At the Boltzmann equation in PET-MAD, on a structure that the potential relaxed and DFT didn't level, PdBa₃As₂ (Pnma) (temperature: 300) shows a κ_C/(κ_P + κ_C) at room temperature (phonon BTE, ML potential) of 27.17 %, a MLIP-BTE ratio of four-phonon to total scattering for heat-conducting modes at room temperature of 10.9 %, a phonon MFP at 50% of cumulative κ_L at room temperature from the Boltzmann transport equation with an MLIP of 11.9 nm, an a-axis lattice thermal conductivity at room temperature (BTE, machine-learned potential) of 0.53 W/m-K, a κ_L along b at room temperature (BTE, MLIP) of 0.69 W/m-K and a c-axis κ_lat at room temperature from Boltzmann transport with a machine-learned force field of 0.54 W/m-K.
At the Boltzmann equation in PET-MAD, on a structure that the potential relaxed and DFT didn't level, Ir₂CaP₂ (P3₂21) (temperature: 300) shows a κ_C/(κ_P + κ_C) at room temperature (phonon BTE, ML potential) of 14.47 %, a MLIP-BTE ratio of four-phonon to total scattering for heat-conducting modes at room temperature of 4.3 %, a phonon MFP at 50% of cumulative κ_L at room temperature from the Boltzmann transport equation with an MLIP of 13.1 nm, an a-axis lattice thermal conductivity at room temperature (BTE, machine-learned potential) of 0.73 W/m-K, a κ_L along b at room temperature (BTE, MLIP) of 0.73 W/m-K and a c-axis κ_lat at room temperature from Boltzmann transport with a machine-learned force field of 2.10 W/m-K.